{"compound": "anatase TiO2", "space_group": "I41/amd", "system": "started as C2/c", "method": "revPBE", "remark": "doubtful: it includes the strain energy of another functional's geometry", "energy relative to the anatase structure [meV/atom]": 0.030}
{"compound": "alpha-quartz silicon dioxide", "space_group": "P3_221, no. 154", "method": "r2SCAN", "remark": "doubtful: it includes the strain energy of another functional's geometry", "energy relative to the anatase structure [meV/atom]": -207.5}